- Sr₂MgCu₂ (#71): r2SCAN ε′(633 nm) -10, Im(ε) at 633 nm 8.9
- ScPaMoO6 (P-31c): r2SCAN E_form -3.09 eV per atom
- RhPdCu₆ (#123): r2SCAN DOS at the Fermi level 0.61 per eV per atom
- MgAg₃Zn₄ (#71): r2SCAN second-order elastic constant C11 95.2 GPa, second-order elastic constant C12 86.4 GPa, second-order elastic constant C13 89.8 GPa, second-order elastic constant C22 107 GPa, second-order elastic constant C23 84.1 GPa, second-order elastic constant C33 105 GPa
- Ca2Pd4As3P (P-4m2): r2SCAN number of electrons in occupied 3p states per P atom 3.8, mean energy of the filled phosphorus 3p states measured from the Fermi level -3.85 eV
- C₅H₇N₉ (#7): r2SCAN+rVV10 G-modulus 6.4 GPa, elastic modulus 17.2 GPa, Poisson ratio 0.34, density 1.54 g/cc, bulk modulus under hydrostatic loading 14.7 GPa, universal elastic anisotropy (A_U) 4.2
- MgZr₂Ir₅B₂ (#127): r2SCAN E_form -0.81 eV per atom
- MnNiPtCu (F-43m): r2SCAN magnitude of the Mn spin magnetic moment with spin-orbit coupling 3.78 μ_B, magnitude of the Ni spin magnetic moment with spin-orbit coupling 0.74 μ_B, magnitude of the Pt spin magnetic moment with spin-orbit coupling 0.24 μ_B, net μ_spin (SOC) 4.65 μB per formula unit
- BeZnSn₂As₄ (#82): GW (G0W0@r2SCAN) computed E_gap 1.22 eV
- C₁₈H₁₂O₆Si (#2): HSE06 computed E_g^dir 3.99 eV, computed band-gap energy (incl. SOC) 3.99 eV
- YIrCu₄ (#216): r2SCAN DOS at the Fermi level 0.68 per eV per atom
- RaMgPH (P3m1): r2SCAN electric field gradient V_zz at P -1.14 ×10²¹ V/m², EFG asymmetry parameter η at the P site 0.00, electric field gradient V_zz at H 0.194 ×10²¹ V/m², EFG asymmetry parameter η at the H site 0.00, H quadrupolar coupling constant C_Q (absolute value) 0.013 MHz, highest NQR transition frequency for H 0.010 MHz
- PbO (Cmce): r2SCAN+SOC VB spin splitting 0.00 meV, valence-band spin-splitting coefficient α 0.00 eV Å, energy separation of the spin-split conduction bands 0.00 meV, conduction-band spin-splitting coefficient α 0.00 eV Å
- TiCu₄Zn (#47): r2SCAN mean Bader atomic volume of titanium 10.5 Å³, mean Bader atomic volume of copper 13.2 Å³, mean Bader atomic volume of zinc 12.2 Å³
- AgSO4 (I-4): r2SCAN m*_DOS (electrons) 6.1 m_0, effective conduction band density of states (300 K) 3.8e+20 per cm³, effective hole mass 7.4 m_0, valence-band density-of-states effective mass 8.6 m_0, effective valence band density of states (300 K) 6.3e+20 per cm³, energy separation to the next valence band of the same spin 0.52 eV
- Zr₄In₂CO (#164): r2SCAN bare Drude plasma energy 2.88 eV, smallest principal Drude plasma energy ħω_p 2.03 eV, position of the lowest plasmon resonance 14.47 eV, solar-weighted absorptance of an optically thick sample 43 %, daylight transmission at 10 nm thickness 23 %, width of the hyperbolic frequency range 0.00 eV